First-principles data

Formula	Space group	System	measured	Theory	Computed minimum vertical band gap [eV]
KRbS$_{5}$	Cm, monoclinic	pressure: 3 GPa	-	HISS	2.793
N$_{4}$WY$_{2}$	Fddd, orthorhombic	constrained to the La$_{2}$WN$_{4}$ lattice	-	r2SCAN meta-GGA	1.663
CuSn2GaO4	C2/m	-	-	HSE06 hybrid DFT	2.388
copper aluminium diselenide	Pm, monoclinic	pressure: 0.5 GPa	CuAlSe2 (I-42d) at ambient pressure: band gap 2.67 eV (direct)	HSE06+D3(BJ)	2.045